Simulation summary

the gas-phase silylation Rh(C2H4)2(acac) + SiH4 → Rh(C2H4)2(SiH3) + Hacac (Hacac: acetylacetone (enol), acac: acetylacetonate) was studied in PBE0-D3(BJ)//ωB97X-D3(BJ) (remark: not checked against measurements), where its H(products) − H(reactants) at 298 K equals 52.6 kJ/mol.
A Si atom (in H3NSi3; bonded to H and N, and to 3 Ir of the surface) of reacted trisilylamine (split into H3NSi3 (on Ir) and 6 × H (on Ir)) on bare Ir(111) surface (0.98 nm⁻² coverage) was studied in r2SCAN+rVV10 (remark: other products may be lower), where its Si–H bond length equals 1.48 Å, its Si–N bond length equals 1.82 Å, its shortest adsorbate–surface Si–Ir distance equals 2.32 Å, its length of the longest bond from silicon to surface iridium equals 2.65 Å and its height h above the top non-H atom of the adsorbate-free slab equals 1.9 Å.
Within DFT-PBEsol, layered hexagonal Al0.75Sc0.25N doped with 12.5 cat% Lu, held flat (0 GPa, Al30Sc12Lu6N48 quasirandom supercell, single configuration) (remark: not checked against measurements) is found to have a cell parameter a of 3.474 Å and a cell length c of 4.332 Å.
the gas-phase dissociative ionization e⁻ + RuCl3(OH) → RuCl2(OH) + Cl⁺ + 2 e⁻ was studied in B2GP-PLYP-D3(BJ)//ωB97X-D3(BJ) (remark: not checked against measurements; a ground state's spin is unsure), where its Eth (thermochemical, 0 K) equals 15.60 eV.
a free-standing (010) film of 6 cation layers cut from monoclinic (P21/c) Hf0.5Zr0.5O2 (Hf and Zr in alternate planes, with 2 HCl taken up on each face per 27 Å² cell) was studied in r2SCAN+rVV10 (remark: not checked against measurements), where its effective co-ordination number of cation layer 1, counting inwards from each face and averaging the two equals 6.8, its effective co-ordination number of cation layer 2, counting inwards from each face and averaging the two equals 6.8 and its effective co-ordination number of cation layer 3, counting inwards from each face and averaging the two equals 6.7.
Within scalar-relativistic ωB97M-V, a pair of neutral C and Sc atoms in vacuum (lowest electronic state found, relative to the separated-atom limit) (remark: not checked against measurements) is found to have an interaction energy at a separation of 0.35 Å of 829.1 eV, an interaction energy at a separation of 0.4 Å of 598.2 eV, an interaction energy at a separation of 0.45 Å of 446.4 eV, an interaction energy at a separation of 0.5 Å of 340.1 eV, an interaction energy at a separation of 0.6 Å of 197.2 eV and an interaction energy at a separation of 0.7 Å of 110.7 eV.
the dissociation of adsorbed cyclo[C(CH3)(SiH3)CHCHCHCH] into adsorbed MeCp and SiH3 on the Si-terminated (011) surface of PtSi (lattice parameters b < a < c) was studied in harmonic transition-state theory on optB88-vdW//rev-vdW-DF2 (remark: the same calculation in rev-vdW-DF2 missed its lab check on barriers), where its log₁₀ of the forward rate constant kf (s⁻¹) at 200 °C equals -0.4, its log₁₀ of the forward rate constant kf (s⁻¹) at 300 °C equals 1.9, its log₁₀ of the forward rate constant kf (s⁻¹) at 400 °C equals 3.5, its base-10 logarithm of the per-site reverse rate constant in s⁻¹ at 300 °C and unit coverages equals -4.5 and its base-10 logarithm of the reactive sticking coefficient at 300 °C equals -1.4.
Within DFT-HSE06, W on Hf's site next to interstitial H in monoclinic HfO2 (P21/c) (in its lowest form at each charge) (remark: the supercell may bias an open shell's anisotropy; not checked against measurements) is found to have an ε(+1/0) − E_VBM at ΔV/V = -1.5% (hydrostatic) of 3.445 eV, an ε(+1/0) − E_VBM at ΔV/V = +1.5% (hydrostatic) of 3.507 eV, a thermodynamic transition level ε(+1/0) relative to the valence band maximum under -2% biaxial strain in the (001) plane of 3.593 eV, a thermodynamic transition level ε(+1/0) relative to the valence band maximum under +2% biaxial strain in the (001) plane of 3.408 eV, an ε(+1/0) − E_VBM under [100] uniaxial stress at -1% strain of 3.471 eV and an ε(+1/0) − E_VBM under [100] uniaxial stress at +1% strain of 3.461 eV.